Simulation summary

We ran PBEsol ΔSCF on r2SCAN geometries on C on Si's site next to a vacancy of N in beta-Si3N4 [P63/m] (charge -1, on the N site with 3 Si at 1.73 to 1.74 Å, atom: C with 3 N at 1.55 to 1.56 Å, part of the defect) (remark: such values missed their lab check) and found that its C 1s core-level binding energy shift relative to substitutional C on the Si site in charge state 0 is -4.15 eV.

We ran HSE06-D3(BJ)//r2SCAN+rVV10 on the reaction H(g) + H* → H2(g) (abstraction by a radical) at a surface Ge atom on H-terminated Ge(111) (in-plane supercell area 1.25 nm²) (remark: not checked against measurements) and found that its ΔE_rxn from the separated reactants to the separated products is -1.39 eV, its reaction energy from separated reactants to adsorbed products, before desorption is -1.44 eV and its desorption energy E_des (gaseous product) is 0.05 eV.

When an O atom (bonded to 2 In and 1 Zn at 1.85 to 2.10 Å) in a-InGaZnO4 obtained at a quenching rate of 3 K ps⁻¹ (quenched structure 5, no defects) is calculated with HSE06 on r2SCAN geometries (remark: such values missed their lab check; a learned potential made the glass), the ¹⁷O quadrupolar coupling constant C_Q is 4.57 MHz.

When an isolated ZnO(11-20) slab of 10 cation planes built from the P6_3mc wurtzite phase (2 H2O adsorbed on each surface per 29 Å² cell) is calculated with r2SCAN+rVV10 (remark: not checked against measurements; sensitive to the arrangement of H), the magnitude of the vacuum-level offset between the two faces is 0.03 eV and the ΔIP vs. bare film (bulk VBM reference, mean of both surfaces) is -0.57 eV.